First-principles data

Calculations on Zn₂Pt₂La (I4/mmm) with r2SCAN yield an energy of formation of -0.90 eV per atom. With r2SCAN+rVV10, we obtain for SnNi₂Se₃ (R-3m) an energy of formation of -0.31 eV per atom. With r2SCAN+U, we obtain for MnBa₂PoO₆ (Fm-3m) an energy of formation of -2.27 eV per atom. With r2SCAN, we obtain for Y₂S₆O₂₁ (P-1) an energy of formation of -1.87 eV per atom. Calculations on Ga₉Au₅Cs (P6₃/mmc) with r2SCAN yield an energy of formation of -0.26 eV per atom. Calculations on Tl2Co(SO4)2·6H2O (P21/c) with r2SCAN+U yield an energy of formation of -1.28 eV per atom. With r2SCAN, we obtain for Co₂BaGe₂ (I4/mmm) an energy of formation of -0.33 eV per atom. With r2SCAN, we obtain for In₆IrGe₂ (P-62m) an energy of formation of -0.03 eV per atom. Calculations on AgYTe₂ (P2₁/c) with r2SCAN+rVV10 yield an energy of formation of -1.03 eV per atom. With r2SCAN, we obtain for Pd₃NiV₂ (Pmm2) an energy of formation of -0.26 eV per atom. With r2SCAN, we obtain for RuMo₃V₆ (P2₁/m) an energy of formation of -0.21 eV per atom. With r2SCAN, we obtain for TiZr₃C₂Sb₂ (P3m1) an energy of formation of -0.85 eV per atom. Calculations on Ru₃V₂ (I4/mmm) with r2SCAN yield an energy of formation of -0.23 eV per atom. Calculations on Cu₃Ba₂O₄Br₂ (I4/mmm) with r2SCAN yield an energy of formation of -1.67 eV per atom. Calculations on Ga₆MoTi (P4/mmm) with r2SCAN yield an energy of formation of -0.26 eV per atom. With r2SCAN+rVV10, we obtain for C₁₄H₁₀BrN₃ (Cc) an energy of formation of 0.08 eV per atom. With r2SCAN, we obtain for CaMn6GaGe5 (P-6m2) an energy of formation of -0.24 eV per atom. With r2SCAN+rVV10, we obtain for CaSeHI (P6₃mc) an energy of formation of -1.24 eV per atom. With r2SCAN, we obtain for NaSiP (Cmcm) an energy of formation of -0.39 eV per atom. Calculations on TcLaSi (P4/nmm) with r2SCAN yield an energy of formation of -0.64 eV per atom. With r2SCAN, we obtain for Ga₅Ru₆Ti (Cmmm) an energy of formation of -0.47 eV per atom. With r2SCAN, we obtain for In₃Ti₄Zr₂N₃ (C2/c) an energy of formation of -1.20 eV per atom. Calculations on PtPd₁₂Fe₃ (P4/mmm) with r2SCAN yield an energy of formation of -0.13 eV per atom. With r2SCAN, we obtain for GaIrLa (P-62m) an energy of formation of -0.82 eV per atom. Calculations on Ir₆FeTi (P4/mmm) with r2SCAN yield an energy of formation of -0.43 eV per atom. Calculations on Ti₂GeH (I4/mcm) with r2SCAN yield an energy of formation of -0.69 eV per atom. Calculations on Ti₂SrBaN₄ (P4mm) with r2SCAN yield an energy of formation of -1.55 eV per atom. Calculations on SnRb₄GeSe₆ (P1) with r2SCAN+rVV10 yield an energy of formation of -1.04 eV per atom. Calculations on ZnIrTa (Cmcm) with r2SCAN yield an energy of formation of -0.51 eV per atom. Calculations on Th4GeTe4 (C2/m) with r2SCAN+rVV10 yield an energy of formation of -1.30 eV per atom. With r2SCAN, we obtain for ZrCrCuS₄ (Imma) an energy of formation of -1.24 eV per atom. With r2SCAN+rVV10, we obtain for Sr6TeSe3S2 (C2/m) an energy of formation of -2.33 eV per atom.